Simulation summary

PET-OMAD-S (machine-learned potential) run on tetragonal ZrSF2 [P4/mmm, #123] finished: elastic constant C44 = 20.93 GPa, Poisson's ratio (Hill average) = 0.305, longitudinal speed of sound in a polycrystal = 6.777 km/s, transverse speed of sound in a polycrystal = 3.591 km/s, elastic Debye temperature = 433.1 K